Calculated properties

crystal, space group, method, remark, maximum zone-center phonon frequency (no LO-TO splitting) [1/cm]
B1 Ca1 Ru2 Si2, P4/mmm, PET-OMAD-S (machine-learned potential), without LO-TO splitting, 627